aqueous conversion of [Zn(C2H7NO)2(H2O)2]²⁺ (octahedral, singlet, ligand bound by 2 alcohol OH and 2 amine N, protonated at coordinated alcohol O ×2) to [Zn(C2H7NO)2(H2O)3]²⁺ (octahedral, singlet, ligand bound by 1 alcohol OH and 2 amine N, protonated at alcohol O and coordinated alcohol O), balanced by liquid water; ligand, in any protonation state: ethanolamine / PBE0-D3(BJ)/SMD//B3LYP-D4 with no outer waters (remark: not checked against measurements) / standard Gibbs energy change at 25 °C 15.5 kJ/mol
CH$_3$C(CH)O* dissociation into CH$_3$CO* and CH* on Ir(211) / optB88-vdW//rev-vdW-DF2 (remark: not checked against measurements) / reaction energy (each species adsorbed separately) -0.44 eV
GaN (wurtzite), In content 16.7% of cation sites, (0001) film, -1% biaxial strain, one Ga$_{40}$In$_8$N$_{48}$ SQS / DFT-PBEsol (remark: not checked against measurements) / electromechanical coupling kt² 1.3 %
the gas-phase dissociative electron attachment e⁻ + CF2ICF2I → CF2ICF2 + I⁻, parent molecule: tetrafluoro-1,2-diiodoethane / CCSD(T)//ωB97X-D3(BJ) (remark: not checked against measurements) / thermochemical threshold energy at 0 K -0.78 eV
3rd TS for Si-Ge cleavage with OH⁻(aq) as the etching species and the SiF$_3$-GeH$_3$ cluster standing in for SiGe, 3 further explicit waters, etchant at 1 mol/L, associative path; at this point: Si-Ge breaks / B3LYP-D4/C-PCM / Si-Ge distance (bond to the leaving group) 3.338 Å / magnitude of the imaginary frequency 93 cm-1
CH$_2$F$_2$/Si(111):H, with each top-layer Si bonded to a single H, molecular adsorption, coverage 0.87 nm⁻² / r2SCAN+rVV10 / deformation energy of the surface 0.00 eV / deformation energy of the adsorbate 0.00 eV / interaction energy of the deformed adsorbate and surface -0.14 eV / nonlocal dispersion term of the adsorption energy -0.10 eV / zero-point energy change on adsorption 0.01 eV / highest harmonic wavenumber of the adsorbate 3100 cm-1
amorphous indium gallium oxide with an atomic In:Ga ratio of 2:1, O atom (bonded to 2 In and 1 Ga at 1.82 to 2.10 Å), no defects, quench #1 / DFT (r2SCAN) (remark: such values missed their lab check; a learned potential made the glass) / quadrupole coupling C_Q of ¹⁷O 4.06 MHz / field-gradient asymmetry η 0.16
bare Ru(0001), reacted SiBr4 (split into BrSi (on Ru) and 3 × Br (on Ru)), coverage 0.99 per nm² / r2SCAN on r2SCAN+rVV10 geometries (remark: other products may be lower) / work function with the adsorbate 4.88 eV
gas-phase reaction cyclo[CH(CH2CH3)CH2CH2CH2CH2CH2] → cyclo[C(CH2CH3)CH2CH2CH2CH2CH] + H2 / optB88-vdW//ωB97M-V (remark: the same calculation in ωB97M-V missed its lab check on main-group barriers) / activation enthalpy at 298 K (one step) 405.0 kJ/mol
a (100) superlattice of rutile TiO2 and SnO2, 3 and 3 cation planes in turn, stress-free, space group P2, the ideal rutile cell's axes, single domain at 0 K and fixed strain / r2SCAN+rVV10 with PBEsol's Born charges and ε∞ (remark: this method missed its lab check; the cell is polar, so this may be a frozen ferroelectric's response; undoped rutile TiO2 comes out much too soft) / permittivity between fields of ±1 MV/cm (normal to the layers) 20.9 / polarization induced by 1 MV/cm (normal to the layers) 1.76 μC/cm² / energy density stored at 1 MV/cm (normal to the layers) 0.88 J/cm³
the reactant complex of the gas-phase oxidative addition Co(CO)2(NO) + NH3 → CoH(NH2)(CO)2(NO), singlet / PBE0-D3(BJ)//ωB97X-D3(BJ) (remark: not checked against measurements; spin-contaminated) / enthalpy at 298 K relative to the separated reactants -93.6 kJ/mol
amorphous Al$_2$O$_3$ surface with OH at an areal density of 7.2 nm⁻², surface O atom (bonded to 2 H and Al; donating an H bond to I; 0.1 Å below the adsorbate-free surface's top heavy atom) beside reacted HI (split into I (with no bond to the surface) and H (on O)), areal coverage of 0.90 per square nanometer / r2SCAN ΔSCF on r2SCAN+rVV10 geometries (remark: its lab check passed, but had no case like this; one small patch, and a learned potential made the glass; the surface is metastable, as it has a lower form; other products may be lower) / core-level O 1s binding energy (from the vacuum level of the adsorbate-free surface, calibrated to one measured line) 539.43 eV / core-level O 1s binding-energy shift (relative to the substrate's own line) 3.39 eV / initial-state part of the O 1s shift (relative to the substrate's own line) 2.33 eV / final-state (screening) part of the O 1s shift (relative to the substrate's own line) 1.06 eV
Re [P63/mmc], I2 stacking fault on (0001), under 3% compressive strain along the plane's normal, counting the work against that constant stress / RPBE on r2SCAN geometries (remark: not checked against measurements) / fault energy 222 mJ/m²
a-Ga$_2$O$_3$, O atom (bonded to 3 Ga; 3.73 Å from the defect) at an O vacancy (charge +2; the missing O was bonded to 3 Ga; nearest metals Ga at 1.9 Å, Ga at 2.1 Å, Ga at 2.3 Å, Ga at 3.0 Å and Ga at 3.1 Å) / DFT (r2SCAN) (remark: not checked against measurements; a learned potential made the glass; includes a lasting rearrangement of the glass; without the cell's charged background, about 0.2 eV higher per unit of positive charge; with the core hole its sign may differ) / initial-state O 1s binding-energy shift (relative to its element's mean in the defect-free film) -0.10 eV / initial-state O 1s binding-energy shift (relative to the same atom without the defect) -0.17 eV
gaseous MoH(CO)5, name: pentacarbonylhydridomolybdenum / ωB97M-V without VV10//ωB97X-D3(BJ) / dipole moment 0.97 D
SiCH2CHCH2 adsorbed on Si-terminated NiSi2(111) / r2SCAN+rVV10//rev-vdW-DF2 (remark: the same calculation in rev-vdW-DF2 missed its lab check) / formation energy (against CH4(g), SiH4(g) and H2(g)) 2.38 eV
gaseous 1-dimethylamino-2-propanol (Hdmap), O atom (bonded to H and C), isolated-molecule calculation / r2SCAN on r2SCAN+rVV10 geometries / Bader charge of O (ground state) -1.19 e / Bader charge of O (with the core hole, counting its charge) -0.71 e
CuAl$_2$ [I4/mcm, #140], free-standing 1.48 nm diameter [110] nanowire, modeled as a periodic Al$_{68}$Cu$_{34}$ cell of 102 atoms / DFT (r2SCAN) / density of states at the Fermi level 0.410 states/(eV atom)
α-Si$_3$N$_4$ [P31c, #159], Pd interstitial defect (Pd$_{\mathrm{i}}$), μ$_i$ = μ$_i$(pure element) for every species / r2SCAN with HSE06 band edges (remark: a lower state may be missing; not checked against measurements) / formation energy with Fermi level in mid gap 2.74 eV / most stable charge with Fermi level in mid gap 0.00 e
zinc-blende GeSi, Sn on the Ge site (Sn$_{\mathrm{Ge}}$), ordered cell, neutral defect density 1e20 cm⁻³ / HSE06 (partly with r2SCAN force constants) + T-matrix and Boltzmann transport (remark: the same calculation in r2SCAN missed its lab check; the real, disordered material conducts heat much less well) / mean phonon-defect scattering rate (0.5 THz) 0.0047 ns⁻¹ / mean phonon-defect scattering rate (1 THz) 0.094 ns⁻¹ / mean phonon-defect scattering rate (1.5 THz) 0.75 ns⁻¹ / mean phonon-defect scattering rate (2 THz) 6.5 ns⁻¹ / mean phonon-defect scattering rate (3 THz) 57 ns⁻¹ / mean phonon-defect scattering rate (4 THz) 30 ns⁻¹
O-deficient, Be-doped monoclinic HfO$_2$ (P21/c), 6.25% of cation sites holding Be and 3.12% of O sites empty for charge neutrality, zero external stress, random alloy modelled by one Hf$_{30}$Be$_2$O$_{62}$ SQS / r2SCAN+rVV10 / density 9.641 g/cm³ / effective polar phonon frequency 356 cm-1
Ta [Im-3m, #229], Y on Ta's site at the coherent twin boundary on (112), after in-plane rigid-body translation from the ideal configuration / RPBE on r2SCAN geometries (remark: not checked against measurements; the reference site may not be converged) / segregation energy (on the site nearest the fault plane, negative if bound) -0.215 eV
gaseous Sn(CH2Ph)Cl2, name: (benzyl)dichlorotin / ωB97M-V//ωB97X-D3(BJ) (remark: not checked against measurements) / adiabatic electron affinity 3.30 eV
cubic Y$_2$O$_3$ [Ia-3, #206], Al on the Y site (Al$_{\mathrm{Y}}$), charge 0, on the Y site with 6 O at 2.25 to 2.33 Å, atom: Y with 6 O at 2.22 to 2.45 Å, 3.9 Å from the defect / HSE06 ΔSCF on r2SCAN geometries (remark: such values missed their lab check, which had only other elements) / core-level Y 3d binding-energy shift (relative to the same site in the perfect crystal) 0.31 eV / core-level Y 3d binding-energy shift (relative to the mean over Y's sites in the perfect crystal) 0.29 eV